DFT results

Compound & Symmetry & Functional & Permittivity at 633 nm (ε1) & Permittivity at 633 nm (ε2) \\
\hline
Ti$_5$AuSb$_3$ & #193 & r²SCAN & -0.24 & 15 \\